Computed values

| formula | symmetry | theory | ΔH<sub>f</sub> [eV per atom] |
|---|---|---|---|
| Cu4TiTe4 | P-42m | r2SCAN | -0.3 |